Calculated properties

Compound; Space group; System; Method; Result
Co5Ru3; Cmm2, #35; neutral Co vacancy (next to 6 Co and 6 Ru), periodic cell with 32 atoms; DFT-r2SCAN; "density of states within about 0.4 eV of the Fermi level 1.095 states/eV per atom; spin polarisation near the Fermi level -15.82 %; net spin moment of the cell 34.54 μB; largest spin moment on one atom 1.962 μB"
Al4Co2TaTi; P4mm, #99; Zn-for-Al substitution (next to 4 Co and 4 Ti), doped with 6.25% zinc; DFT-HSE06; density of states within about 0.4 eV of the Fermi level 0.418 states/eV per atom
Ba2Ga3Sn; Pmm2; -; HSEsol; density of states within about 0.4 eV of the Fermi level 0.368 states/eV per atom
GaCoRuGe; F-43m, #216; Hg-for-Ga substitution, 1 out of 8; HSE03; density of states within about 0.4 eV of the Fermi level 0.268 states/eV per atom
ZnPt2MgSr; I-4m2, #119; La-for-Sr substitution, 1 out of 5; r2SCAN+SOC; density of states within about 0.4 eV of the Fermi level 0.368 states/eV per atom
Sc2Rh5B2Si; P4/mbm; Al substituting for B, 1 in 8; r2SCAN+SOC; density of states within about 0.4 eV of the Fermi level 0.264 states/eV per atom
Nb2ZrK3O9; P-3m1, #164; neutral K vacancy (site 1 of 2), periodic cell with 30 atoms; HISS; density of states within about 0.4 eV of the Fermi level 0.389 states/eV per atom
HgSn2Pb3Te6; Pm, #6; -; OFR2; density of states within about 0.4 eV of the Fermi level 0.179 states/eV per atom
PdNb3Ti4; Pmmm, #47; neutral Ti-on-Nb antisite defect (8-fold site), periodic cell with 32 atoms; vdW-DF2; density of states within about 0.4 eV of the Fermi level 1.424 states/eV per atom
SrLaTi2O6; Pmn21; neutral La-on-Sr antisite, 40-atom cell; DFT-r2SCAN; density of states within about 0.4 eV of the Fermi level 0.334 states/eV per atom
FeMnBaAs2; I-4m2, #119; Cu-for-Mn substitution, 1 out of 5; r2SCAN+rVV10; "density of states within about 0.4 eV of the Fermi level 0.572 states/eV per atom; spin polarisation near the Fermi level -10.88 %; net spin moment of the cell 32.41 μB; largest spin moment on one atom 3.907 μB"
Zr5Ga4; P63/mcm; Na substituting for Zr (14-fold site), 1 in 20; HSEsol; density of states within about 0.4 eV of the Fermi level 0.655 states/eV per atom